DFT results

amorphous Si3N4 terminated with 4.3 F and 4.3 NH per nm², C atom (bonded to 3 H and Al; one of 3 alike) of intact adsorbed AlMe3, adsorbed at an areal density of 0.86/nm² by PBEsol ΔSCF on r2SCAN+rVV10 geometries (remark: not checked against measurements; one small patch, and a learned potential made the glass; the surface is metastable, as it has a lower form) => core-level C 1s binding-energy shift (relative to C bonded to 3 H and Al in gaseous AlMe3) -1.97 eV
Ru(0001), with a quarter layer of O in hcp hollows (2×2), C atom (in C6H5S; bonded to H and 2 C, and to O of the surface) of reacted PhSH (split into C6H5S (on O and Ru) and H (on Ru)), coverage 0.99 per nm² by PBEsol ΔSCF on r2SCAN+rVV10 geometries (remark: not checked against measurements; other products may be lower) => core-level C 1s binding-energy shift (relative to C bonded to H and 2 C in gaseous PhSH, C-C 1.39 to 1.40 Å, after adding the adsorbate-free surface's work function) 0.64 eV
fluorinated monoclinic HfO2(-111) with a surface F density of 18.3 × 10¹⁴ cm⁻², C atom (bonded to 3 H and C; C-C 1.54 Å; one of 2 alike) of intact adsorbed AlEt3, adsorbed at an areal density of 0.76/nm² by PBEsol ΔSCF on r2SCAN+rVV10 geometries (remark: not checked against measurements; the surface is metastable, as it has a lower form; partly dissociated, with a bond stretched by over 18%; a bond of the surface opens) => core-level C 1s binding-energy shift (relative to C bonded to 3 H and C in gaseous AlEt3) -0.07 eV
bare alpha-Al2O3 (0001), C atom (bonded to H, 2 C and Co; one of 5 alike) of intact adsorbed CoCp(CO)2, adsorbed at an areal density of 0.73/nm² by r2SCAN ΔSCF on r2SCAN+rVV10 geometries (remark: not checked against measurements) => core-level C 1s binding-energy shift (relative to C bonded to H, 2 C and Co in gaseous CoCp(CO)2) 0.00 eV, initial-state part of the C 1s shift (relative to C bonded to H, 2 C and Co in gaseous CoCp(CO)2) 0.83 eV
SiO2/4H-SiC(11-20) stack, C atom (bonded to 1 C at 1.57 Å and 3 Si at 1.91 to 1.96 Å; 1.7 Å from the defect's centre; 5.2 Å into the 4H-SiC from the interface) at a Si vacancy (charge +1; spin moment 1 μB; 5.3 Å into the 4H-SiC from the interface) in a stack by PBEsol ΔSCF on HSE06 geometries (remark: atoms' shifts narrowly missed their lab check; one small model of the interface; the mean of any spin-split line; atoms move off their sites) => core-level C 1s binding-energy shift (relative to the mean line inside the 4H-SiC without the defect) 1.02 eV
pristine (001) facet of C54-type TiSi2, C atom (bonded to 3 H and N; C-N 1.46 Å; one of 5 alike) of intact adsorbed SiH(NMe2)3, adsorbed at an areal density of 0.64/nm² by r2SCAN ΔSCF on r2SCAN+rVV10 geometries (remark: not checked against measurements; the thin slab distorts; the surface is metastable, as it has a lower form; the hole is probably overscreened in this small cell) => core-level C 1s binding-energy shift (relative to C bonded to 3 H and N in gaseous SiH(NMe2)3, after adding the adsorbate-free surface's work function) -0.90 eV, final-state (screening) part of the C 1s shift (relative to C bonded to 3 H and N in gaseous SiH(NMe2)3, after adding the adsorbate-free surface's work function) -1.73 eV
(101) surface of α-cristobalite SiO2 with a single-silanol density of 4.9 nm⁻², C atom (in CHCuO2; bonded to H, 2 O and Cu) of the adsorbed product of the step O-Cu(hfac)* + HCOOH → O-Cu(O2CH)* + Hhfac (earlier: Cu(hfac)2 binds at O-H and loses hfac as Hhfac), adsorbed at an areal density of 0.61/nm² by r2SCAN ΔSCF on r2SCAN+rVV10 geometries (remark: not checked against measurements; the product may have lower forms; less sure, as electrons probably drifted into a level that the hole pulls down) => core-level C 1s binding-energy shift (relative to C bonded to H and 2 O in gaseous HCOOH) -1.22 eV, final-state (screening) part of the C 1s shift (relative to C bonded to H and 2 O in gaseous HCOOH) -1.55 eV
GaN(0001) with 75% OH and 25% H2O on the top-layer Ga sites, C atom (in C3H9Si; bonded to 3 H and Si; one of 3 alike) of reacted SiMe3Cl (split into C3H10OSi (with OH from the slab, with no bond to the surface) and Cl (on Ga)), adsorbed at an areal density of 0.95/nm² by HSE06 ΔSCF on r2SCAN+rVV10 geometries (remark: not checked against measurements; the slab has an unscreened polarization field; the surface is metastable, as it has a lower form; other products may be lower) => core-level C 1s binding-energy shift (relative to C bonded to 3 H and Si in gaseous SiMe3Cl) -0.94 eV
pristine tantalum (110) substrate, C atom (in C8H13Pt; bonded to H, 2 C and Pt, and to Ta of the surface) of reacted Pt(MeCp)Me3 (split into C8H13Pt (on Ta) and CH3 (on Ta)), adsorbed at an areal density of 0.81/nm² by RPBE ΔSCF on r2SCAN+rVV10 geometries (remark: not checked against measurements; other products may be lower) => core-level C 1s binding-energy shift (relative to C bonded to H, 2 C and Pt in gaseous Pt(MeCp)Me3, a mean over 2 such atoms, after adding the adsorbate-free surface's work function) -1.14 eV
hydroxylated (-111) surface of monoclinic ZrO2 with 4.5 bridging OH groups per nm², C atom (in C9H17N2O3Zr; bonded to 2 H, N and O) of the adsorbed product of the step O-Zr(C5H5)(NMe2)2* + O3 → O-Zr(C5H5)(NMe2)(NMeCH2-OOOH)* (earlier: ZrCp(NMe2)3 binds at O-H and loses NMe2 as HNMe2), adsorbed at an areal density of 0.75/nm² by PBEsol ΔSCF on r2SCAN+rVV10 geometries (remark: not checked against measurements; the product may have lower forms) => core-level C 1s binding-energy shift (relative to C bonded to 3 H and N in gaseous ZrCp(NMe2)3) 0.64 eV
bare Ge(100), with buckled dimers (p(2×2)), C atom (in C8H24N4Ta; bonded to 3 H and N; one of 8 alike) of the adsorbed product of the step Ta(NMe2)5 → Ta(NMe2)4* + NMe2*, coverage 0.78 per nm² by PBEsol ΔSCF on r2SCAN+rVV10 geometries (remark: not checked against measurements; the product may have lower forms) => core-level C 1s binding-energy shift (relative to C bonded to 3 H and N in gaseous Ta(NMe2)5) 0.01 eV
Si0.5Ge0.5(100)-(2×1) slab whose dimer atoms each carry one H, C atom (in C6H18N3Ti; bonded to 3 H and N; one of 6 alike) of the adsorbed product of the step Si-H* + Ti(NMe2)4 → Si-Ti(NMe2)3* + HNMe2, adsorbed at an areal density of 0.82/nm² by r2SCAN ΔSCF on r2SCAN+rVV10 geometries (remark: not checked against measurements; one random arrangement of the alloy; the product may have lower forms) => core-level C 1s binding-energy shift (relative to C bonded to 3 H and N in gaseous Ti(NMe2)4, a mean over 8 such atoms) -0.55 eV, initial-state part of the C 1s shift (relative to C bonded to 3 H and N in gaseous Ti(NMe2)4, a mean over 8 such atoms) 1.08 eV, final-state (screening) part of the C 1s shift (relative to C bonded to 3 H and N in gaseous Ti(NMe2)4, a mean over 8 such atoms) -1.63 eV
OH-terminated amorphous InGaZnO4 (6.9 OH nm⁻²), C atom (bonded to H and 2 C; C-C 1.41 to 1.42 Å) of intact adsorbed Pt(MeCp)Me3, adsorbed at an areal density of 0.86/nm² by HSE06 ΔSCF on r2SCAN+rVV10 geometries (remark: not checked against measurements; one small patch, and a learned potential made the glass; the surface is metastable, as it has a lower form; partly dissociated, with a bond stretched by over 18%; a bond of the surface opens) => core-level C 1s binding-energy shift (relative to C bonded to H, 2 C and Pt in gaseous Pt(MeCp)Me3, 1.41, 1.43 and 2.33 Å from its heavy neighbours) -1.27 eV
4H-silicon carbide, Pd replacing Si (Pd_Si), 4H polytype, charge +2, on the Si site with 4 C at 1.89 to 1.90 Å, atom: C with 3 Si at 1.90 Å and 1 Pd at 2.02 Å, 2.0 Å from the defect by r2SCAN ΔSCF (remark: such values missed their lab check; less sure, as charge may have moved towards the hole) => core-level C 1s binding-energy shift (relative to the same site in the perfect crystal) 1.45 eV, core-level C 1s binding-energy shift (relative to the mean over C's sites in the perfect crystal) 1.47 eV, final-state (screening) part of the C 1s shift (relative to the same site in the perfect crystal) -0.75 eV
Ir(111), with a quarter layer of O in fcc hollows (2×2), C atom (bonded to 3 H and C; one of 2 alike) of intact adsorbed SiH3(NEt2), coverage 0.98 per nm² by PBEsol ΔSCF on r2SCAN+rVV10 geometries (remark: not checked against measurements; at best metastable, as a reacted form is lower) => core-level C 1s binding-energy shift (relative to C bonded to 3 H and C in gaseous SiH3(NEt2), after adding the adsorbate-free surface's work function) -0.65 eV
clean AlN(10-10), C atom (bonded to O and Mo, and to N of the surface; C-O 1.33 Å, C-Mo 2.22 Å, C-surface N 1.35 Å) of intact adsorbed Mo(CO)6, adsorbed at an areal density of 1.08/nm² by PBEsol ΔSCF on r2SCAN+rVV10 geometries (remark: not checked against measurements; a bond of the surface opens; less sure, as electrons probably drifted into a level that the hole pulls down) => core-level C 1s binding-energy shift (relative to C bonded to O and Mo in gaseous hexacarbonylmolybdenum) -2.46 eV